Calculated properties

With HSE06 on r²SCAN+rVV10 geometries, we obtain for t-phase Hf₀.₅Zr₀.₅O₂ (space group P42/nmc) with 6.25 cation% Ba and 6.25 cation% W (0 GPa, Hf₁₄Zr₁₄Ba₂W₂O₆₄ quasirandom supercell, single configuration) (remark: not checked against measurements; the tetragonal cell is distorted, and is tetragonal only on average) a shift of the highest occupied level from its position in the polar Pca2_1 phase, using anion alignment of -0.12 eV and a ΔE_CBM vs polar Pca21 phase (anion alignment) of 0.29 eV.
Calculations on the band of the Ga-O stretch of OH bonded to Ga (mixed with the Sn-O stretch of O bonded to Ga, In and Sn; Ga-O stretch of O bonded to Ga, In and Sn; 2 modes per cell) at the reacting site after the step O-SnMe3* + H2O → O-SnMe2(OH)* + CH4 (earlier: SnMe4 binds at O-H and loses Me as CH4) on amorphous InGaZnO4 with 6.9 OH per nm² (1.2 nm² cell) with r²SCAN+rVV10 (remark: one small patch, and a learned potential made the glass; the product may have lower forms) yield a mean length of the bonds involved in the stretch of 1.806 Å, a k_∥ (Cartesian, interatomic, along the bond) of 17.8 eV/Å² and a fraction of the band's vibrational character from the assigned motion of 49 %.
Calculations on Pt on Ti's site in tetragonal SrTiO3 (I4/mcm) (charge +1, spin 1/2, about C1 symmetry, nucleus: Ti with 6 O at 1.84 to 2.07 Å, 3.98 Å from the atom with the most spin) with HSE06 (remark: not checked against measurements; some of the distortion may be the host's own) yield an e²qQ/h of ⁴⁷Ti of 8.02 MHz and a nuclear quadrupole coupling asymmetry η of 0.13.
Calculations on an F atom (bonded to Si of the surface; F-surface Si 1.60 Å) of reacted ClF3 (split into Cl (on Si), 2 × F (on Si) and Cl2FSi (with Cl2Si from the slab, with no bond to the surface)) on Si(111) surface with each outermost Si atom capped by one Cl atom (surface concentration Γ = 0.87 nm⁻²) with HSE06 ΔSCF on r²SCAN+rVV10 geometries (remark: other products may be lower) yield a F 1s core ionization energy (relative to the vacuum level of the surface with no adsorbate, calibrated using one experimental peak) of 690.85 eV.
With harmonic transition-state theory on r²SCAN+rVV10//rev-vdW-DF2, we obtain for the reaction RuCp2* → Ru(cyclo[CCHCHCHCH])(Cp)* + H* on Ru(10-15) precovered with 8.9 O per nm² (1.69 nm² cell) (remark: the same calculation in rev-vdW-DF2 missed its lab check on clean surfaces' barriers; the layer rearranges into a higher form than its reference, and a lower one may exist; an adsorbate's ring lies on the surface, and has nearly left its metal; the layer has a lower arrangement that the search missed; the search may have missed a lower arrangement of the layer; may be too fast, as any rise to the separated fragments isn't counted) a log10 k_f(200 °C) in s⁻¹ of 5.9, a log10 k_f(300 °C) in s⁻¹ of 7.3 and a log10 k_f(400 °C) in s⁻¹ of 8.4.
Calculations on an Al atom (bonded to 3 O at 1.75 to 1.77 Å and 1 N at 1.88 Å; bonded to the added N; 1.8 Å into the amorphous Al2O3 from the interface) at an O vacancy with 2 N in place of 2 O beside it (charge +3; spin moment 1 μB; 0.5 Å into the amorphous Al2O3 from the interface) in a stack of amorphous InGaZnO₄ with an amorphous Al₂O₃ overlayer with PBEsol ΔSCF on HSE06 geometries (remark: atoms' shifts narrowly missed their lab check; one small model of the interface; the mean of any spin-split line; includes a wider rearrangement of the stack; an unsure alignment; atoms move off their sites; the frozen core made Al's shifts 12% off in test molecules) yield an Al 2p chemical shift from the average binding energy in the bulk-like region of the amorphous Al₂O₃ in the absence of the defect of 0.55 eV.
With GGA-PBEsol, we obtain for hafnium disilicide (No. 63) (C49 structure, axes c < a < b, in shear on (010) along [001], other stresses relaxed) (remark: the same calculation in r2SCAN missed its lab check) an ideal shear strength (ISS) taken as the first peak in true stress of 15.2 GPa.
With PBEsol on HSE06 geometries, we obtain for titanium incorporated on the hafnium sublattice adjacent to nitrogen incorporated on the oxygen sublattice in monoclinic hafnium oxide (No. 14) (charge 0, spin 1/2, on the O site with 3 Hf at a mean 2.08 Å, about C1 symmetry, nucleus: N with 1 Ti at 1.95 Å and 2 Hf at 2.16 to 2.22 Å, part of the defect and with the most spin) (remark: this charge is never the stable one) an a_iso(¹⁴N) of 14.1 MHz, a ¹⁴N dipolar HFCC A_dip (A∥ = A_iso + 2A_dip) of 31.8 MHz, a ¹⁴N NQCC of 5.65 MHz and a spin-up minus spin-down electron count in the atom's Voronoi cell of 0.746 electrons.
Calculations on the reaction Si-H + NH3 → Si-NH2 + H2 of one molecule with one Si-H bond in hydrogenated amorphous silicon (a-Si:H) containing 10% hydrogen (H₁₂Si₁₀₈ supercell) (one selected 1.5 Å bond with a low TS, the attacked Si bonded to H at 1.50 Å and to Si at 2.35, 2.36 and 2.38 Å, the leaving H bonded to 1 Si) with PBE0-D3(BJ) on r²SCAN+rVV10 geometries (remark: barely checked against measurements; a learned potential made the glass; other bonds change too; some cells of the glass have a lower form; probably about 0.2 eV too low, to judge by coupled cluster on molecules; the highest of 2 saddles) yield an energy of the transition state with respect to the separated reactants (free molecule and glass) of 0.76 eV.
With RPBE, we obtain for an individual Sb atom on the (100) surface of Pd (remark: the same calculation in r2SCAN+rVV10 missed its lab check on barriers; the program warned about an electronic state; the slab's magnetism may be an artefact) an activation energy for adatom hopping along the easiest direction of 1.119 eV and a surface exchange barrier of 0.818 eV.
Calculations on a vacancy of O next to interstitial H in ZrSiO4 (I41/amd) (charge 0, spin 1/2, about Cs symmetry, nucleus: Zr with 7 O at 2.14 to 2.29 Å, with the most spin) with r²SCAN on HSE06 geometries (remark: not checked against measurements; this charge is never the stable one) yield an e²qQ/h (⁹¹Zr) of 13.5 MHz.
With r²SCAN, we obtain for B in the Cu (fcc) Σ27 (115)[11̄0] symmetric tilt grain boundary (solute coverage 1.0 atoms/nm²) (remark: this method missed its lab check; may depend on the cell's size) a lowest segregation energy E_seg,min with respect to the most stable solute site in bulk Cu (negative if bound) of -1.01 eV.